| Compound | Symmetry | Case | Functional | Remark | Result |
|---|---|---|---|---|---|
| Pt$_{5}$B$_{2}$ | P$\bar{1}$ | neutral boron vacancy, 28-atom cell, B-rich growth conditions | DFT (PBEsol) | - | formation enthalpy 1.0 eV |
| Cs$_{3}$BAs$_{2}$ | C2/c | (110) facet, 13.5 Å thick film | DFT (PBEsol) | - | theoretical lowest direct band-gap energy E$_{dir}$ 1.408 eV |
| HfZr$_{2}$Ti$_{2}$N$_{5}$ | I4mm | (110) facet, 4.4 Å thick film | r2SCAN meta-GGA | doubtful: it includes the strain energy of another functional's geometry | surface energy γ 1.5 J m-2 |
| Cs$_{3}$RbGe$_{2}$Cl$_{6}$Br$_{2}$ | Amm2 | - | HSE06 hybrid DFT | - | formation energy per atom -1.5 eV per atom |
| TiAg$_{5}$ | P4/mmm | - | r2SCAN meta-GGA | - | volume per atom 17 Å^3/atom |
| LaNi$_{2}$Zn$_{5}$ | Immm | - | PET-OMat-S (machine-learned potential) | - | volume per atom 17 Å^3/atom |
| Ca$_{4}$Bi$_{2}$O | I4/mmm | - | SOGGA | - | theoretical max. energy gap near E$_{F}$ 0.731 eV; theoretical energy of the lowest unoccupied state relative to the highest occupied state 0.731 eV |
| NbFe$_{4}$B$_{2}$ | Cmmm | - | DFT (PBEsol) | - | density of electronic states g(E) within roughly 0.2 eV on either side of the Fermi level 0.852 states/eV per atom; polycrystalline shear modulus in the Voigt-Reuss-Hill approximation 191.5 GPa; E$_{VRH}$ 477.0 GPa; VRH Poisson's ratio 0.246; polycrystalline longitudinal sound velocity 8.257 km s⁻¹; aggregate shear-wave velocity V$_{S}$ 4.794 km s⁻¹ |